{"formula": "polar orthorhombic HfO2", "sg": "Pca2_1", "case": "N_O-La_Hf, net charge +1, oxygen site of coordination number 3, defect symmetry C1", "xc": "PBEsol at r²SCAN's lattice", "N–O bond length at the defect [angstrom]": 1.388}